First-principles data

O vacancy near the interface between monoclinic HfO<sub>2</sub>(001) and amorphous SiO<sub>2</sub>, HfO<sub>2</sub> on top, 0.2 Å into the monoclinic HfO2 from interface 1, at a site bonded to 2 Hf + 1 Si
functional: HSE06
remark: one site in one model; a metastable level; this method missed its lab check
transition level above valence band of monoclinic HfO2 (+1/0): 2.66 eV
transition level below conduction band of monoclinic HfO2 (+1/0): 3.02 eV
transition level above valence band of amorphous SiO2 (+1/0): 3.21 eV
transition level below conduction band of amorphous SiO2 (+1/0): 4.26 eV